Calculated properties

Mg2 S3 Te1 Zn2 (#38), Ga incorporated on the Zn sublattice, 1/8 substitution
functional: PET-OMAD-S (machine-learned potential)
energy of substitution: 0.90 eV